Calculated properties

compound  space group  system  functional  remark  harmonic mean of the directional hole effective masses [mₑ]
Li8ZrSnO8  Amm2  -  PBEsol  doubtful  5.654
Mg4SnSiO8  P3m1  +2% uniaxial strain along [1-100], other dimensions held  LDA  -  3.405